Simulation summary

HfSeS, nanosheet / PBEsol / CBM depth below vacuum 5.03 eV
WSSe, sheet / PBE (remark: doubtful) / CBM depth below vacuum 3.21 eV